[r2SCAN on r2SCAN+rVV10 geometries] bare (110)-oriented tungsten surface, N atom (in C12H30MoN4; bonded to C and Mo, and to W of the surface; one of 2 alike) of reacted Mo(NtBu)2(NMe2)2 (split into C10H24MoN3 (on W) and C2H6N (on W)), surface concentration Γ = 0.67 nm⁻² (remark: other products may be lower): Bader charge of N (ground state) = -1.21 e, Bader charge of N (with the core hole, counting its charge) = -1.18 e, adsorbate's gain of Bader electrons with the core hole (which overstates the charge transfer) = 0.83
[r2SCAN on r2SCAN+rVV10 geometries] clean (100) facet of the cubic polymorph of TaN (distorted structure), N atom (in C6H18N3Sn; bonded to 2 C and Sn, and to Ta of the surface; one of 2 alike) of reacted Sn(NMe2)4 (split into C6H18N3Sn (on Ta) and C2H6N (on Ta)), surface concentration Γ = 0.65 nm⁻² (remark: the thin slab distorts; the surface is metastable, as it has a lower form; other products may be lower): Bader charge of N (ground state) = -1.25 e, Bader charge of N (with the core hole, counting its charge) = -1.20 e, adsorbate's gain of Bader electrons with the core hole (which overstates the charge transfer) = 0.53, range of the initial-state N 1s shifts over the like atoms (highest less lowest) = 0.14 eV
[r2SCAN on r2SCAN+rVV10 geometries] (0001)-oriented α-Al2O3 with its surface hydroxylated to 15.3 bridging OH per nm², N atom (bonded to 2 C and Ta; accepting an H bond from O; one of 3 alike) of intact adsorbed Ta(NtBu)(NMe2)3, surface concentration Γ = 0.73 nm⁻²: Bader charge of N (ground state) = -1.27 e, Bader charge of N (with the core hole, counting its charge) = -1.20 e, adsorbate's gain of Bader electrons with the core hole (which overstates the charge transfer) = 0.11, range of the initial-state N 1s shifts over the like atoms (highest less lowest) = 0.29 eV
[r2SCAN on r2SCAN+rVV10 geometries] hydroxylated anatase TiO2(001), with 4.7 terminal OH per nm², N atom (in C8H25N4Ti; bonded to 2 C and Ti; accepting an H bond from O; one of 3 alike) of reacted Ti(NMe2)4 (turned into C8H25N4Ti (with H from the slab, on O)), coverage 0.78 per nm² (remark: the real surface's full reconstruction is left out; other products may be lower): Bader charge of N (ground state) = -1.23 e, Bader charge of N (with the core hole, counting its charge) = -1.19 e, adsorbate's gain of Bader electrons with the core hole (which overstates the charge transfer) = 0.15, range of the initial-state N 1s shifts over the like atoms (highest less lowest) = 0.42 eV
[r2SCAN on r2SCAN+rVV10 geometries] AlN(0001) with 75% OH and 25% H2O on the top-layer Al sites, N atom (in NH4, which has no bond to the surface; bonded to 4 H; donating 3 H bonds to O) of reacted NH3 (turned into NH4 (with H from the slab, with no bond to the surface)), surface concentration Γ = 1.00 nm⁻² (remark: the slab has an unscreened polarization field; the surface is metastable, as it has a lower form; other products may be lower): Bader charge of N (ground state) = -1.36 e, Bader charge of N (with the core hole, counting its charge) = -1.36 e, adsorbate's gain of Bader electrons with the core hole (which overstates the charge transfer) = 0.21
[r2SCAN on r2SCAN+rVV10 geometries] Si(100)-(2×1), with one H on each dimer atom, N atom (in NO; bonded to O, and to 2 Si of the surface) of reacted NO (inserted into a surface Si-Si bond), coverage 0.85 per nm² (remark: other products may be lower): Bader charge of N (ground state) = -1.06 e, local spin moment of N (ground state) = 0.26 μB
[r²SCAN] Ga1 N1, (Al(Ga) + In(Ga)) complex, charge 0, atom: N with 1 Al at 1.87 Å, 2 Ga at 1.93 to 1.94 Å and 1 In at 2.11 Å, 1.9 Å from the defect: Bader charge of N (ground state) = -1.79 e, change in the Bader charge of N (from the perfect crystal) = -0.18 e
[r2SCAN on r2SCAN+rVV10 geometries] hydroxyl-terminated hexagonal La2O3(0001) with a surface OH density of 10.0 nm⁻², N atom (in C4H13N2OTi; bonded to 2 C and Ti; one of 2 alike) of the adsorbed product of the step O-Ti(NMe2)3* + H2O → O-Ti(NMe2)2(OH)* + HNMe2 (earlier: Ti(NMe2)4 binds at O-H and loses NMe2 as HNMe2), surface concentration Γ = 0.83 nm⁻² (remark: one of several forms of this termination; the surface is metastable, as it has a lower form; the product may have lower forms; a little less sure, as it converged slowly): Bader charge of N (with the core hole, counting its charge) = -1.18 e, adsorbate's gain of Bader electrons with the core hole (which overstates the charge transfer) = 0.21
[r2SCAN on r2SCAN+rVV10 geometries] Ge(100)-(2×1), with one H on each dimer atom, N atom (in C4H12NSi; bonded to 2 C and Si) of the adsorbed product of the step Ge-H* + SiH2(NEt2)2 → Ge-SiH2(NEt2)* + HNEt2, coverage 0.78 per nm² (remark: the product may have lower forms): Bader charge of N (ground state) = -1.56 e, Bader charge of N (with the core hole, counting its charge) = -1.34 e, adsorbate's gain of Bader electrons with the core hole (which overstates the charge transfer) = 0.41